DFT results

According to MACE-MPA-0 (machine-learned potential), 8H-zinc sulfide [P63mc, No. 186] (+2.4% biaxial strain in the (11-20) plane, other dimensions held) has an E_strained − E_unstrained of 11.19 meV/atom and an avg. in-plane stress (+ = tension) of 3.504 GPa. According to r²SCAN+D3(BJ), C3H5N9 [P-1, No. 2] (-1.5% biaxial strain in the (001) plane) has an E_strained − E_unstrained of 0.671 meV/atom and an avg. in-plane stress (+ = tension) of -0.842 GPa. According to PBEsol, In3GaTeS3 [Pm, No. 6] (+1% biaxial strain in the (001) plane, other dimensions held) has an E_strained − E_unstrained of 0.942 meV/atom and an avg. in-plane stress (+ = tension) of 0.690 GPa. At the MACE-MPA-0 (machine-learned potential) level, Ba3Ta2CrO9 [P-3m1] (+2% uniaxial strain along [0001], other dimensions held) shows an E_strained − E_unstrained of 2.456 meV/atom and a longitudinal stress in uniaxial tension (+) or compression (−) of 2.789 GPa. At the MACE-MPA-0 (machine-learned potential) level, In2AlPAs2 [Pm] (+2% uniaxial strain along [001], other dimensions held) shows an E_strained − E_unstrained of 3.748 meV/atom and a longitudinal stress in uniaxial tension (+) or compression (−) of 2.243 GPa. According to PET-MAD-S 1.6 (machine-learned potential), Mg2GeO4 [I-42d] (-3% biaxial strain in the (001) plane) has an E_strained − E_unstrained of 7.914 meV/atom and an avg. in-plane stress (+ = tension) of -3.245 GPa. At the PET-OMat-S (machine-learned potential) level, CrCo3S4 [P-43m] (+2% biaxial strain in the (001) plane) shows an E_strained − E_unstrained of 5.223 meV/atom and an avg. in-plane stress (+ = tension) of 2.359 GPa. According to GFN1-xTB (tight binding), alpha-Ga4GeO8 [C2/m] (+1.5% uniaxial strain along [010]) has an E_strained − E_unstrained of 1.316 meV/atom and a longitudinal stress in uniaxial tension (+) or compression (−) of 2.390 GPa. According to PET-OMAD-S (machine-learned potential), Sn6TeSe [Pmm2, No. 25] (-0.8% biaxial strain in the (010) plane) has an E_strained − E_unstrained of 1.607 meV/atom and an avg. in-plane stress (+ = tension) of -1.188 GPa. At the PET-MAD-S 1.6 (machine-learned potential) level, bismuth oxyselenide [I4/mmm, No. 139] (+1.5% uniaxial strain along [100], other dimensions held) shows an E_strained − E_unstrained of 2.116 meV/atom and a longitudinal stress in uniaxial tension (+) or compression (−) of 2.376 GPa. According to HSE06, Sn3Ge12Si [R3m, No. 160] (+1.6% biaxial strain in the (0001) plane, other dimensions held) has an E_strained − E_unstrained of 6.517 meV/atom and an avg. in-plane stress (+ = tension) of 2.452 GPa. At the MACE-MPA-0 (machine-learned potential) level, PbSnMgTe3 [Imm2, No. 44] (+1% biaxial strain in the (100) plane) shows an E_strained − E_unstrained of 1.394 meV/atom and an avg. in-plane stress (+ = tension) of 0.692 GPa.